Computed values

Within PBE, ordered Hf$_{0.25}$Ti$_{0.75}$O$_{2}$ [C2/m] (uniaxial strain ∥ [001]: +0.8%) is found to have a maximum first-shell Ti–neighbour separation r$_{max}$ of 2.048 Å and an average strain perpendicular to the loading direction of -0.288 %.
ordered Hf$_{0.25}$Zr$_{0.5}$Ti$_{0.25}$O$_{2}$ [Cm] (uniaxial strain ∥ [100]: -1.2%) was studied in r2SCAN, where its maximum first-shell Ti–neighbour separation r$_{max}$ equals 2.025 Å and its average strain perpendicular to the loading direction equals 0.427 %.
Within PBE, WTi$_{2}$SnS$_{8}$ [C2/m] (uniaxial strain ∥ [001]: +1%) is found to have a maximum first-shell Ti–neighbour separation r$_{max}$ of 2.455 Å and an average strain perpendicular to the loading direction of -0.193 %.
TiMoS4 [P2/m] (+2% biaxial strain in the (001) plane) was studied in PBE+D3(BJ), where its maximum first-shell Ti–neighbour separation r$_{max}$ equals 2.422 Å and its perpendicular strain ε$_{⊥}$ along the (001) normal equals -0.859 %.
Within PBE, ScTi$_{4}$TaGa$_{8}$ [C2/m] (uniaxial strain ∥ [001]: -1%) is found to have a maximum first-shell Ti–neighbour separation r$_{max}$ of 2.746 Å and an average strain perpendicular to the loading direction of 0.270 %.
Within LDA, FeB-type TiSi [Pnma] (uniaxial strain ∥ [100]: -1%) is found to have a maximum first-shell Ti–neighbour separation r$_{max}$ of 2.712 Å and an average strain perpendicular to the loading direction of 0.272 %.
Ti$_{3}$Nb$_{2}$Ru$_{5}$ [P2/m] (uniaxial strain ∥ [100]: -0.8%) was studied in r2SCAN, where its maximum first-shell Ti–neighbour separation r$_{max}$ equals 2.697 Å and its average strain perpendicular to the loading direction equals 0.254 %.
Within PBEsol, TiTaNb$_{2}$Co$_{4}$ [Amm2] (uniaxial strain ∥ [001]: -1.6%) is found to have a maximum first-shell Ti–neighbour separation r$_{max}$ of 2.839 Å and an average strain perpendicular to the loading direction of 0.610 %.
Within PBEsol, TiRuO$_{4}$ [Cmmm] is found to have a maximum first-shell Ti–neighbour separation r$_{max}$ of 1.988 Å.
Within r2SCAN, Zr$_{2}$TiPtSi$_{4}$ [Pm] (ε$_{biax}$ = -3% in the (001) plane) is found to have a maximum first-shell Ti–neighbour separation r$_{max}$ of 3.188 Å and a perpendicular strain ε$_{⊥}$ along the (001) normal of 4.006 %.
Within PBE, Ti$_{3}$CuAl$_{2}$ [P2/m] (ε$_{biax}$ = +1% in the (001) plane) is found to have a maximum first-shell Ti–neighbour separation r$_{max}$ of 2.889 Å and a perpendicular strain ε$_{⊥}$ along the (001) normal of -0.689 %.
Within PBE, CaTi$_{2}$O$_{4}$ [Cmcm] (uniaxial strain ∥ [010]: +0.8%) is found to have a maximum first-shell Ti–neighbour separation r$_{max}$ of 2.127 Å and an average strain perpendicular to the loading direction of -0.242 %.
Within r2SCAN, TiMoVN$_{3}$ [Imm2] (external pressure of 6 GPa) is found to have a maximum first-shell Ti–neighbour separation r$_{max}$ of 2.099 Å and a relative change in volume ΔV/V$_{0}$ of -1.825 %.
baddeleyite-type TiO$_{2}$ [P2$_{1}$/c] (external pressure of 16 GPa) was studied in PBEsol, where its maximum first-shell Ti–neighbour separation r$_{max}$ equals 2.048 Å and its relative change in volume ΔV/V$_{0}$ equals -7.424 %.
Hf2ZrTiO8 [C222] (+0.8% uniaxial strain along [001]) was studied in r2SCAN, where its maximum first-shell Ti–neighbour separation r$_{max}$ equals 2.038 Å and its average strain perpendicular to the loading direction equals -0.335 %.
Within PBEsol, ordered Hf$_{0.25}$Ti$_{0.75}$ [Imm2] is found to have a maximum first-shell Ti–neighbour separation r$_{max}$ of 3.007 Å.
Within PBEsol, TiTa$_{2}$Al$_{9}$ [Fmmm] (ε$_{biax}$ = +0.5% in the (001) plane) is found to have a maximum first-shell Ti–neighbour separation r$_{max}$ of 2.872 Å and a perpendicular strain ε$_{⊥}$ along the (001) normal of -0.128 %.
Within r2SCAN, Ti$_{8}$CN$_{7}$ [Cmmm] (ε$_{biax}$ = +3% in the (001) plane) is found to have a maximum first-shell Ti–neighbour separation r$_{max}$ of 2.225 Å and a perpendicular strain ε$_{⊥}$ along the (001) normal of -1.243 %.
Within PBE, ordered Zr$_{0.5}$Ti$_{0.5}$O$_{2}$ [Cmmm] (ε$_{biax}$ = +1% in the (001) plane) is found to have a maximum first-shell Ti–neighbour separation r$_{max}$ of 2.010 Å and a perpendicular strain ε$_{⊥}$ along the (001) normal of -0.629 %.
HfTiSi2 [Pmc21] (+2% biaxial strain in the (001) plane) was studied in PBE, where its maximum first-shell Ti–neighbour separation r$_{max}$ equals 2.806 Å and its perpendicular strain ε$_{⊥}$ along the (001) normal equals -1.659 %.
pseudobrookite MgTi$_{2}$O$_{5}$ (ε$_{biax}$ = +2% in the (001) plane) was studied in PBE, where its maximum first-shell Ti–neighbour separation r$_{max}$ equals 2.224 Å and its perpendicular strain ε$_{⊥}$ along the (001) normal equals -1.436 %.
Within PBEsol, Ca2TiPtO6 [C2/m] (-1% biaxial strain in the (010) plane) is found to have a maximum first-shell Ti–neighbour separation r$_{max}$ of 2.014 Å and a perpendicular strain ε$_{⊥}$ along the (010) normal of 0.444 %.
Within PBE, Ti2WRu3 [Cmmm] (-1% uniaxial strain along [100]) is found to have a maximum first-shell Ti–neighbour separation r$_{max}$ of 2.675 Å and an average strain perpendicular to the loading direction of 0.361 %.
TiSi$_{2}$O$_{6}$ [C222] (ε$_{biax}$ = -0.75% in the (001) plane) was studied in PBEsol, where its maximum first-shell Ti–neighbour separation r$_{max}$ equals 1.799 Å and its perpendicular strain ε$_{⊥}$ along the (001) normal equals 0.956 %.
Within PBEsol, ordered Hf$_{0.5}$Ti$_{0.5}$O$_{2}$ [C2] (ε$_{biax}$ = +2% in the (001) plane) is found to have a maximum first-shell Ti–neighbour separation r$_{max}$ of 2.157 Å and a perpendicular strain ε$_{⊥}$ along the (001) normal of -2.300 %.
Within LDA, Ti$_{2}$IrPtSi$_{4}$ [Pm] (ε$_{biax}$ = +3% in the (100) plane) is found to have a maximum first-shell Ti–neighbour separation r$_{max}$ of 3.177 Å and a perpendicular strain ε$_{⊥}$ along the (100) normal of -2.584 %.
ZrTi3Si4 [Pmmm] (+2% uniaxial strain along [100]) was studied in PBEsol, where its maximum first-shell Ti–neighbour separation r$_{max}$ equals 2.888 Å and its average strain perpendicular to the loading direction equals -0.793 %.
Within PBEsol, NbTi$_{3}$O$_{8}$ [Immm] is found to have a maximum first-shell Ti–neighbour separation r$_{max}$ of 1.996 Å.
ordered Ba$_{0.5}$Sr$_{0.5}$TiO$_{3}$ [Cm] (uniaxial strain ∥ [010]: -1.5%) was studied in PBEsol, where its maximum first-shell Ti–neighbour separation r$_{max}$ equals 2.151 Å and its average strain perpendicular to the loading direction equals 0.616 %.
Within r2SCAN, WTiRu$_{2}$O$_{8}$ [P2/m] (uniaxial strain ∥ [001]: -1.5%) is found to have a maximum first-shell Ti–neighbour separation r$_{max}$ of 1.994 Å and an average strain perpendicular to the loading direction of 0.605 %.
Within PBEsol, TiW [Cmmm] (uniaxial strain ∥ [010]: +1.5%) is found to have a maximum first-shell Ti–neighbour separation r$_{max}$ of 2.769 Å and an average strain perpendicular to the loading direction of -0.537 %.
TiPdSi2 [Pmn21] (+1% uniaxial strain along [100]) was studied in PBE, where its maximum first-shell Ti–neighbour separation r$_{max}$ equals 3.365 Å and its average strain perpendicular to the loading direction equals -0.427 %.